Calculated properties

Task: estimate the DFT (r2SCAN) result for the (010) surface of LaRh2Zn5 (space group Immm) (11.2 Å film) (remark: doubtful).
Answer: density of electronic states g(E) within roughly 0.2 eV on either side of the Fermi level 0.420 states/eV per atom

Task: estimate the optB88-vdW result for a (010)-oriented CrFe2Rh3 surface (space group Cmmm) (11.2 Å slab) (remark: doubtful).
Answer: density of electronic states g(E) within roughly 0.2 eV on either side of the Fermi level 1.188 states/eV per atom, spin polarisation near the Fermi level 7.95 % and maximum local spin moment 3.131 Bohr magnetons

Task: estimate the DFT (LDA) result for a (100)-oriented Si2V3 surface (space group P4/mbm) (9.5 Å slab).
Answer: density of electronic states g(E) within roughly 0.2 eV on either side of the Fermi level 0.856 states/eV per atom

Q: What does vdW-DF-C09 give for CuFePd3 (space group Cmcm)?
A: The density of electronic states g(E) within roughly 0.2 eV on either side of the Fermi level is 0.548 states/eV per atom, the spin polarisation near the Fermi level is -48.94 % and the maximum local spin moment is 3.280 Bohr magnetons.

Q: What does DFT-PBEsol give for the (100) surface of KFeAs (space group P4/nmm) (9.6 Å film)?
A: The density of electronic states g(E) within roughly 0.2 eV on either side of the Fermi level is 0.689 states/eV per atom, the spin polarisation near the Fermi level is -18.15 % and the maximum local spin moment is 1.729 Bohr magnetons.

Q: What does DFT (r2SCAN) give for a (101)-oriented N4VZr4 surface (space group I4/m) (7.6 Å slab)?
A: The density of electronic states g(E) within roughly 0.2 eV on either side of the Fermi level is 0.706 states/eV per atom.

Task: estimate the rVV10+SOC result for a (10-10)-oriented Mg2Tl surface (space group P-62m) (14.1 Å slab) (remark: doubtful).
Answer: density of electronic states g(E) within roughly 0.2 eV on either side of the Fermi level 0.404 states/eV per atom

Q: What does HISS give for SrLa4Ag5 (space group P4/mmm)?
A: The density of electronic states g(E) within roughly 0.2 eV on either side of the Fermi level is 0.615 states/eV per atom.